We ran r²SCAN + transition-state theory on interstitial H in amorphous In2O3 (in cells of 150 atoms) (averaged across samples) (remark: a learned potential made the glass; the activation energy is too high, to judge by measurements on In-Ga-Zn oxides) and found that its lg(D / cm² s⁻¹) at 100 °C for q = +1 is -18.5, its lg(D / cm² s⁻¹) at 200 °C for q = +1 is -14.9, its lg(D / cm² s⁻¹) at 300 °C for q = +1 is -12.6 and its lg(D / cm² s⁻¹) at 400 °C for q = +1 is -11.0.